{"compound": "Sb2S3", "space_group": "C2/m", "system": "-1.5% uniaxial strain along [100]", "method": "revPBE+D3(BJ)", "strain energy [meV per atom]": 0.650, "uniaxial stress σ (positive in tension) [GPa]": -0.637}
{"compound": "BaSi", "space_group": "Cmcm", "system": "-1.5% biaxial strain in the (001) plane", "method": "PBEsol", "strain energy [meV per atom]": 3.328, "mean in-plane stress (negative in compression) [GPa]": -1.250}
{"compound": "YbNi2SiGe", "space_group": "I4mm, no. 107", "system": "+4.5% shear strain between [100] and [001]", "method": "PET-OMat-S (machine-learned potential)", "strain energy [meV per atom]": 6.303, "stress in shear [GPa]": 2.933}
{"compound": "Nb3V3S8", "space_group": "Pm, no. 6", "system": "+2.4% biaxial strain in the (100) plane, other dimensions held", "method": "MACE-MPA-0 (machine-learned potential)", "strain energy [meV per atom]": 11.39, "mean in-plane stress (negative in compression) [GPa]": 3.867}